First-principles data

clean (0001) surface of ruthenium in comparison with amorphous Ta2O5 bearing 4.7 OH per square nanometer, initial uptake of tricarbonyl(2,3-dimethylbutadiene)ruthenium with no inhibitor, partial pressure of the precursor: 10 Pa
functional: transition-state theory on optB88-vdW//r2SCAN+rVV10 (no better than guessing on published processes)
remark: r2SCAN+rVV10 missed its lab check on sticking probabilities; first steps on ideal surfaces, not a film's selectivity; one patch of a glass that a learned potential made; the limits are for a further step that takes 1 s or no time; the slab has a lower form; this approach missed its lab check on selectivity; uptake on Ru(0001) may be too high; uptake on Ta2O5 may be too low
lower bound on log10(r_uptake on Ru(0001) / r_uptake on Ta2O5) at 150 °C: 0.0
lower bound on log10(r_uptake on Ru(0001) / r_uptake on Ta2O5) at 250 °C: 3.1
lower bound on log10(r_uptake on Ru(0001) / r_uptake on Ta2O5) at 350 °C: 3.6
upper limit of log10 of the uptake rate on Ru(0001) over that on Ta2O5 at 150 °C: 5.1
upper limit of log10 of the uptake rate on Ru(0001) over that on Ta2O5 at 250 °C: 7.8
upper limit of log10 of the uptake rate on Ru(0001) over that on Ta2O5 at 350 °C: 8.5

gas-phase ion-pair formation e⁻ + SiMe3(NEtMe) → SiMe2(NEtMe)⁺ + CH3⁻ + e⁻
functional: r2SCAN-D4//ωB97X-D3(BJ)
remark: not checked against measurements
reaction threshold energy from thermochemistry at 0 K: 9.11 eV

amorphous InGaZnO4, O atom (bonded to 1 In and 3 Zn; 2.66 Å from the defect) at an O vacancy holding two H (charge +2; as one H on metal and a hydroxyl; the missing O was bonded to 1 Ga and 3 Zn; nearest metals Zn at 1.8 Å, Zn at 1.9 Å, Zn at 2.7 Å, Ga at 3.1 Å and In at 3.4 Å)
functional: r²SCAN
remark: such values missed their lab check; a learned potential made the glass; the sign means little, as η is near 1
¹⁷O NMR quadrupolar coupling parameter C_Q: 1.81 MHz
EFG asymmetry parameter η: 0.91

gaseous SiMe3(NHMe), name: trimethyl(methylamino)silane
functional: binary-encounter-Bethe (BEB) theory on Hartree-Fock orbitals with an ωB97M-V threshold
remark: not checked against measurements
total electron impact ionisation cross-section at 10 eV: 0.241 Å²
total electron impact ionisation cross-section at 12 eV: 0.628 Å²
total electron impact ionisation cross-section at 15 eV: 1.91 Å²
total electron impact ionisation cross-section at 20 eV: 5.83 Å²
total electron impact ionisation cross-section at 30 eV: 11.5 Å²
total electron impact ionisation cross-section at 50 eV: 16.2 Å²

zinc-blende carborundum, substitutional phosphorus impurity at the silicon site (PSi), defects of charge +1, ignoring scattering from mobile carriers
functional: PBEsol (partly with r2SCAN force constants) + T-matrix and Boltzmann transport
remark: the same calculation in r2SCAN missed its lab check on dopants that give free carriers; the defect's scattering is probably a little low
k_L (300 K, defect conc. 1e17 cm⁻³): 483 W/(m·K)
lattice thermal conductivity (LTC) with 1 × 10^18 defects/cm^3 at room temperature: 483 W/(m·K)
κ_L at room temperature with 1 × 10¹⁹ defects/cm³: 480 W/(m·K)
lattice thermal conductivity at room temperature for a defect concentration of 1 × 10²⁰ cm⁻³: 458 W/(m·K)
κ_lat(300 K) at a defect concentration of 1×10²¹ cm⁻³: 353 W/(m·K)

adsorbate-free W(110), C atom (in C3H9Si; bonded to 3 H and Si, and to W of the surface; one of 2 alike) of the adsorbed product of the step SiMe3(NMe2) → SiMe3* + NMe2*, surface concentration Γ = 0.88 nm⁻²
functional: r2SCAN ΔSCF on r2SCAN+rVV10 geometries
remark: not checked against measurements; the product may have lower forms
C 1s BE shift from C attached to 3 H and one Si in TMSDMA vapor, after addition of the adsorbate-free substrate's work function: -0.83 eV
initial-state term of the carbon 1s core-level shift (CLS) after adding the adsorbate-free surface's work function, taking carbon bonded to 3 H and Si in an isolated (CH₃)₃SiN(CH₃)₂ molecule as zero: 2.00 eV
core-hole screening contribution to the C 1s BE shift with respect to C bonded to 3 H and one Si in the free Me3SiNMe2 molecule, with the pre-adsorption work function added: -2.83 eV

Al-for-Si substitution at an undercoordinated Si site (three Si–N back bonds, one dangling bond) near the interface in SiO2-capped Si3N4, 2.0 Å from interface 1 on the amorphous Si3N4 side
functional: r²SCAN
remark: one site in one model; a metastable level in HSE06; the glass itself may hold the carrier; a nearby site is lower; a lower state of another sort isn't counted; the same calculation in HSE06 missed its lab check
E(-2/-3) − E_V, with E_V of amorphous Si3N4: 3.41 eV

gas-phase reaction BH3(NH2Me) → BH3 + MeNH2
functional: a collision-limit estimate on ωB97M(2)//PBE0-D3(BJ)
remark: not checked against measurements
maximum possible log10 k∞ at 200 °C, k∞ in s⁻¹: 2.2
maximum possible log10 k∞ at 300 °C, k∞ in s⁻¹: 4.9
maximum possible log10 k∞ at 400 °C, k∞ in s⁻¹: 6.8